When Ga3AsSb2 (space group P3m1) is calculated with DFT-r2SCAN (remark: doubtful), the DOS within ~0.4 eV of EF is 0.038 states/eV per atom. When Cu2Al5 (space group P-1) is calculated with WC, the DOS within ~0.4 eV of EF is 0.316 states/eV per atom. We ran DFT-r2SCAN on TaGe2 (space group P6222) and found that its DOS within ~0.4 eV of EF is 0.307 states/eV per atom. When a neutral N vacancy (next to 4 Ti and 2 Zr) in Zr3Ti5N4 (space group Amm2) (24-atom cell) is calculated with DFT-PBE, the DOS within ~0.4 eV of EF is 0.633 states/eV per atom. We ran DFT-PBE on CdGeAs2 (space group Amm2) (remark: doubtful: the average over energy may be far from the value at the Fermi level itself, and can even change the other way) and found that its DOS within ~0.4 eV of EF is 0.288 states/eV per atom. When a neutral V_Se center in ThSbSe (space group P4/nmm) (24-atom cell) is calculated with DFT-r2SCAN, the DOS within ~0.4 eV of EF is 0.530 states/eV per atom. We ran DFT-PBE on an Ir_Pt center in orthorhombic PtSi (space group Pnma) (1 in 16) and found that its DOS within ~0.4 eV of EF is 0.243 states/eV per atom. When a K_Ba center in trigonal BaSi2 (space group P-3m1) (1 in 9) is calculated with DFT-PBEsol, the DOS within ~0.4 eV of EF is 0.351 states/eV per atom.